Calculated properties

According to r2SCAN, KRbLaYTe$_{4}$ (P2/m) (ε$_{biax}$ = +1.6% in the (001) plane, all other strains zero) has a lowest optical phonon at the zone centre (negative if imaginary) of 48.38 cm⁻¹.